Calculated properties

compound & space group & system & theory & computed bandgap energy [eV] & experiment \\
\hline
A-type Y2O3 & P-3m1 & - & SCAN & 4.6 & Y2O3 (Ia-3): band gap 5.6 eV (approximate) \\
CuSbOS & R3m & pressurized to 4 GPa & PBEsol & 0.7 & - \\